{"formula": "Ta2NbV2N5", "sg": "P3m1", "case": "neutral V-on-Ta antisite (site 1 of 2), 40-atom cell", "xc": "r2SCAN", "average outward movement of the atoms coordinating the defect site [Å]": -0.030, "largest atomic shift in the host crystal [Å]": 0.045}
{"formula": "Ag2GaAlSe4", "sg": "I-4", "case": "neutral Al vacancy, 32-atom cell", "xc": "r2SCAN", "average outward movement of the atoms coordinating the defect site [Å]": -0.092, "largest atomic shift in the host crystal [Å]": 0.248}
{"formula": "La₂Ir₃CoSi₄", "sg": "P4̄m2", "case": "neutral Si-on-Ir antisite (Si_Ir) (site 1 of 3), 30-atom cell", "xc": "r2SCAN", "average outward movement of the atoms coordinating the defect site [Å]": 0.035, "largest atomic shift in the host crystal [Å]": 0.039}
{"formula": "In₂Ga₂Se₃Te", "sg": "Pm", "case": "neutral Se-site vacancy (V_Se) (site 2 of 6), 32-atom cell", "xc": "r2SCAN+D3(BJ)", "average outward movement of the atoms coordinating the defect site [Å]": -0.250, "largest atomic shift in the host crystal [Å]": 0.382}
{"formula": "Ag₃In₇Sn₂", "sg": "P3m1", "case": "neutral Sn-on-In antisite (Sn_In) (site 2 of 7), 36-atom cell", "xc": "PBEsol", "average outward movement of the atoms coordinating the defect site [Å]": -0.018, "largest atomic shift in the host crystal [Å]": 0.126}
{"formula": "Sr₂SbBr", "sg": "R3̄m", "case": "neutral Br-site vacancy (V_Br), 28-atom cell", "xc": "r2SCAN", "average outward movement of the atoms coordinating the defect site [Å]": 0.026, "largest atomic shift in the host crystal [Å]": 0.068}
{"formula": "Ga₃Al₂P₂As₃", "sg": "Cm", "case": "neutral As-site vacancy (V_As) (next to 3 Al and 1 Ga), 30-atom cell", "xc": "r2SCAN", "average outward movement of the atoms coordinating the defect site [Å]": -0.245, "largest atomic shift in the host crystal [Å]": 0.329}
{"formula": "Ag₂Cr₃TaS₈", "sg": "R3̄m", "case": "neutral Ag-on-S antisite (Ag_S) (next to 1 Ag and 3 Cr), 28-atom cell", "xc": "PBEsol", "average outward movement of the atoms coordinating the defect site [Å]": 0.257, "largest atomic shift in the host crystal [Å]": 0.722}